Simulation summary

compound, symmetry, case, functional, remark, result
CoNiSi4 (cobalt nickel silicide), P4/mmm, "Co–Ni exchange defect, charge: 0", r²SCAN, -, energy required to interchange two atoms on nearby lattice sites 0.04 eV
La-Mg-Au-Sn compound La3Mg2Au3Sn, Amm2, "(010)-oriented surface, Au-terminated, with La beneath and, on the other side, Mg-terminated, with LaAuSn beneath", r²SCAN, -, average surface formation energy 1.01 J m⁻²; azimuthally averaged mean surface stress (tensile > 0) 0.9 N/m
N2O3Zr3, Cm, "N vacancy (VN), site 2a at 0.56 0 0.36", r²SCAN with HSE06 band edges, further charges may be stable, zero-phonon transition energy for electron capture by the q = +3 defect 2.18 eV; Franck–Condon relaxation energy on electron trapping by the +3 charge state 0.74 eV; mean phonon energy E_ph for capture of an electron by the +3 charge state 58 meV; lower limit of the Huang-Rhys parameter for electron capture at q = +3 12.9; classical ΔE_b for nonradiative electron capture at charge +3 0.70 eV; emission peak energy for radiative electron capture in charge state +3 1.44 eV
SrSnV2O8 (strontium tin vanadium oxide), C2/c, H in an interstitial position (H_i), r²SCAN with HSE06 band edges, -, unpaired electron number in the q = +1 state 0.00; unpaired electron number in the q = 0 state 1
CsNa2Si17, Fd-3m, "(100) surface, ending in half a plane of Na over 2 Si", r²SCAN, -, work function 3.49 eV
pyrite-type GeN2, -, "C substitutional on N (CN), in equilibrium with the phases into which the crystal would decompose", r²SCAN with HSE06 band edges, further charges may be stable, defect formation enthalpy with the Fermi energy at midgap 0.45 eV
Rh-Sn compound RhSn2, I4/mcm, "(110)-oriented surface, terminated by a half-occupied layer of Sn, with Sn beneath", r²SCAN, -, isotropic part of the surface stress tensor (positive for tension) 1.8 N/m
Fe3Si, Fm-3m, "(100) surface, ending in FeSi over 2 Fe", r²SCAN, -, work function 3.93 eV
Mg2S2SeZn, Cmc21, "Se vacancy (VSe), in the growth that favours it most", r²SCAN with HSE06 band edges, -, defect formation enthalpy with the Fermi energy at midgap 2.20 eV
AgBiFe2O8 (111) surface, P1, "O-terminated, with a half-occupied layer of O and FeO beneath, from the bulk band edges", r²SCAN, -, E_vac − E_VBM 5.83 eV
α-aluminum oxide, -, Si–Cl defect pair (SiAl–ClO), r²SCAN, -, metastable double donor level (+2/+1) above E_v 5.65 eV; metastable donor level (+1/0) above E_v 4.99 eV
Ti2Pt2GaBi, I-42d, "(112) surface, ending in half a plane of Ti over GaBi", r²SCAN, -, work function 3.87 eV